DFT results

crystal & space group & system & method & remark & result \\
\hline
rhombohedral MnNi$_3$Al$_4$ & R$\bar{3}$m, rhombohedral & - & DFT-r2SCAN & - & E$_{form}$ -0.43 eV per atom \\
BaNi(SeO3)2 & R-3 & - & r2SCAN+U & - & largest atomic magnetic moment 1.72 μ_B; magnetic polarization J 0.00 T; min(E$_{non}$-FM) − E$_{FM}$ -5 meV per magnetic atom \\
hexagonal CaAl$_2$TaS$_6$ & P6$_3$/mcm, hexagonal & - & DFT-r2SCAN & - & E$_{form}$ -1.37 eV per atom \\
orthorhombic Bi$_2$Cd$_2$Mn$_3$In$_2$Ga$_2$Te$_8$ & Pmm2, orthorhombic & - & DFT-HSE06 & - & calculated smallest direct band-gap energy E$_g$,dir 0.79 eV \\
Hf4NiB & P2/m & - & DFT-r2SCAN & - & magnetic moment per atom 0.00 Bohr magnetons per atom \\
triclinic In$_2$TeS$_5$ & P1, triclinic & - & r2SCAN+rVV10 & - & shear elastic modulus 10 GPa; E-modulus 27 GPa \\
orthorhombic NaSbO$_3$ & Cmcm, orthorhombic & - & DFT-r2SCAN & - & E$_{form}$ -1.74 eV per atom \\
cubic Hf$_2$FeAl$_3$ & P4$_3$32, cubic & - & DFT-r2SCAN & - & largest atomic magnetic moment 2.17 μ_B; magnetic polarization J 0.00 T; absolute value of the spin polarization at E$_F$ 0.00 %; min(E$_{non}$-FM) − E$_{FM}$ -131.4 meV per magnetic atom \\
orthorhombic Sc$_3$Mn$_2$Si$_3$ & Cmcm, orthorhombic & - & DFT-r2SCAN & - & largest atomic magnetic moment 3.13 μ_B; magnetic polarization J 0.00 T; absolute value of the spin polarization at E$_F$ 0.00 %; min(E$_{non}$-FM) − E$_{FM}$ -58.8 meV per magnetic atom \\
CaTiP2O6 & P2_1, #4 & - & r2SCAN+U & the magnetic order is undecided & magnetic moment per atom 0.05 Bohr magnetons per atom \\
orthorhombic Mg$_2$SiB$_{48}$C$_2$ & C222, orthorhombic & start: r²SCAN & G₀W₀@r2SCAN & - & lowest direct r2SCAN+G0W0 bandgap 2.53 eV; direct QP gap minus fundamental QP gap (G_0W_0 from r2SCAN) 0.17 eV \\
orthorhombic NiSb$_3$O$_6$ & Cmmm, orthorhombic & - & r2SCAN+U+rVV10 & - & E$_{form}$ -1.24 eV per atom \\
rhombohedral LiBi$_2$OsO$_6$ & R3, rhombohedral & - & DFT-HSE06 & - & magnetic moment per atom 0.00 Bohr magnetons per atom \\
trigonal HfW$_2$O$_6$ & P$\bar{3}$1m, trigonal & - & DFT-r2SCAN & - & E$_{form}$ -2.49 eV per atom \\
SrCuC & P1 & - & DFT-r2SCAN & - & volumetric mass density 5.08 g cm⁻³; energy above the lowest-energy combination of other phases 39 meV atom⁻¹; cohesive energy of the solid 4.52 eV per atom; DOS at the Fermi level 0.19 per eV per atom \\
orthorhombic Mg$_4$NiMn$_3$O$_8$ & C222, orthorhombic & - & DFT-HSE06 & - & calculated smallest direct band-gap energy E$_g$,dir 3.65 eV; volumetric mass density 4.71 g cm⁻³; energy above the lowest-energy combination of other phases 38 meV atom⁻¹ \\